Calculated properties

1. Ti2PdN (P63/mmc): r2SCAN meta-GGA unscreened plasma frequency 3.98 eV, root-mean-square Fermi velocity 3.08 ×10⁵ m/s, figure of merit ρ0λ 10.7 ×10⁻¹⁶ Ω m², minimum unscreened plasma frequency 3.63 eV, ħω_p (max) 4.15 eV, product of resistivity and electron mean free path along the most favourable axis 9.71 ×10⁻¹⁶ Ω m²
2. Mg2ZrPd (#216): r2SCAN meta-GGA partial DOS of Zr 4d states at EF per eV and Zr atom 0.46, partial DOS of Pd 4d states at EF per eV and Pd atom 0.036
3. Tl3YSe3 (P21/m): r2SCAN+rVV10 6s-projected electron count per Tl site in the occupied bands 1.8, band center ε_6s − E_VBM of occupied Tl states -4.68 eV, 6p-projected electron count per Tl site in the occupied bands 1.1, 4d-projected electron count per Y site in the occupied bands 1.8, 4p-projected electron count per Se site in the occupied bands 4.6, band center ε_4p − E_VBM of occupied Se states -1.99 eV
4. Co5Al4Si (#123): r2SCAN meta-GGA 3d-projected electron count per Co site in the occupied bands 8.1, DOS-weighted average of E − EF over occupied Co 3d states -2.10 eV, 3p-projected electron count per Al site in the occupied bands 2.3, DOS-weighted average of E − EF over occupied Al 3p states -4.54 eV, 3p-projected electron count per Si site in the occupied bands 2.9, DOS-weighted average of E − EF over occupied Si 3p states -5.41 eV
5. SmDyCF2 (P3m1): r2SCAN meta-GGA formation energy per atom -2.67 eV per atom
6. NaSrAs (#62): r2SCAN+rVV10 4s-projected electron count per As site in the occupied bands 1.8, band center ε_4s − E_VBM of occupied As states -9.18 eV, 4p-projected electron count per As site in the occupied bands 4.9, band center ε_4p − E_VBM of occupied As states -1.09 eV
7. BaCl2·H2O (#62): r2SCAN meta-GGA electric field gradient Vzz at Ba -5.44 ×10²¹ V/m², EFG asymmetry parameter η at the Ba site 0.64, magnitude of the Ba quadrupole coupling constant 31.1 MHz, maximum barium nuclear quadrupole resonance (NQR) frequency 16.5 MHz, electric field gradient Vzz at O -14.2 ×10²¹ V/m², EFG asymmetry parameter η at the O site 0.81
8. KTlNiF6 (#163): r2SCAN+U conduction-band effective mass 0.96 m_e
9. Ba3Mn2PuO9 (#164): r2SCAN+U local magnetic moment on Mn 3.46 Bohr magnetons, local magnetic moment on Pu 2.41 Bohr magnetons
10. Ca5PdPt4 (#123): r2SCAN meta-GGA hyperbolic bandwidth 0.00 eV, absorptive part ε2 of the interband dielectric function averaged from 800 to 2500 nm 46
11. HfZrCu6 (#25): r2SCAN meta-GGA Bader volume averaged over Hf sites 13.2 Å3, Bader volume averaged over Zr sites 13.3 Å3, Bader volume averaged over Cu sites 14.3 Å3
12. KSrScSi2O7 (#14): r2SCAN meta-GGA conduction-band effective mass 3.10 m_e
13. ZrSnO3 (#148), 119Sn Mössbauer resonance: r2SCAN+rVV10 δ(Sn) relative to CaSnO3 or SnO2 3.01 mm/s, quadrupole splitting ΔEQ of Sn 1.52 mm/s, electric field gradient Vzz at Sn -18.3 ×10²¹ V/m², EFG asymmetry parameter η at the Sn site 0.00
14. TiRhPtGa (I-4m2): r2SCAN meta-GGA CIE 1976 lightness 78, CIE 1976 a* coordinate -1, CIE b* 0.00, CIELAB chroma 1
15. Rb6I2Cl3 (C2/m): r2SCAN+rVV10 formation energy per atom -1.82 eV per atom
16. BaPdCl6 (#15): r2SCAN+rVV10 b-axis electron effective mass 1.1 m_e, electron effective mass me* at 2° from the (001) normal 1.3 m_e, electron effective mass in a direction tilted 2 degrees from the a axis 3.5 m_e